Computed values

[DFT-r2SCAN] SrAg2Ge2 (space group I4/mmm), (112) surface, ending in Ge over SrAg2: tensile surface stress averaged over directions = 0.4 N/m
[DFT-r2SCAN] TbCu4Ag (space group F-43m), (110) surface, ending in half a plane of Cu over TbCu2Ag: tensile surface stress averaged over directions = 1.0 N/m
[DFT-r2SCAN] Nb4CoP (space group P4/mcc, no. 124), (100) facet, terminated by half a layer of P, with Nb beneath: tensile surface stress averaged over directions = 2.4 N/m
[DFT-r2SCAN] ordered Mg0.5Cd0.5S (space group P-4m2, no. 115), (001) facet, terminated by half a layer of Cd, with S beneath: tensile surface stress averaged over directions = -0.3 N/m
[r2SCAN+rVV10] AgIn2AsS2 (space group I-4m2, no. 119), (100) facet, AgIn2AsS2-terminated, with AgIn2AsS2 beneath: tensile surface stress averaged over directions = 0.4 N/m
[DFT-r2SCAN] Co2TaGa (space group Fm-3m), (110) surface, ending in Co2TaGa over Co2TaGa: tensile surface stress averaged over directions = 3.9 N/m
[r2SCAN+rVV10] SrRhPdBi2 (space group P21/m, no. 11), (100) facet, Bi-terminated, with SrPdBi beneath: tensile surface stress averaged over directions = 1.3 N/m
[DFT-r2SCAN] TiNb4In (space group Cmmm, no. 65), (110) facet, terminated by half a layer of In, with Nb beneath: tensile surface stress averaged over directions = 2.0 N/m